Calculations on hexagonal Cu₆GaSn in P6̄m2 with r2SCAN yield a density of 9.002 g/cm³, a mean distance to the nearest neighbour of 2.585 Å and a mean distance from Ga to its 12 nearest neighbours of 2.653 Å. Calculations on a (010)-oriented surface of monoclinic MgCd₂ZnO₄ in C2/m (4.7 Å film) with HSE06 yield an electron affinity of 4.38 eV. Calculations on PbTa2V2O11 in R-3m with r2SCAN yield an energy of formation of -2.69 eV per atom. Calculations on tetragonal CaAgAl₆ in P4/mmm with PBEsol yield a density of states within about 0.4 eV of the Fermi level of 0.266 states/eV per atom. Calculations on a (110)-oriented surface of tetragonal HgGeSb₂ in I4̄2d (11.2 Å film) with r2SCAN+SOC yield an ionization potential of 4.59 eV. With BEEF-vdW, we obtain for gold-site yttrium in delta-AuSn (1 in 16) a density of states within about 0.4 eV of the Fermi level of 0.398 states/eV per atom. Calculations on a (100)-oriented slab of Pd₄Au₅ (about 8 Å thick ({110} on the underlying cubic axes), with Zn for the outermost Au) with HSE06 yield a calculated band gap of 0.00 eV. Calculations on a (10-10) film of Sc3Ru2Ir (about 8 Å thick ({211} on the underlying cubic axes), with Co for the outermost Ir) with HSE06 yield a density of states within about 0.2 eV of the Fermi level of 0.353 states/eV per atom, a spin polarisation near the Fermi level of -2.27 % and a largest spin moment on one atom of 1.734 μB.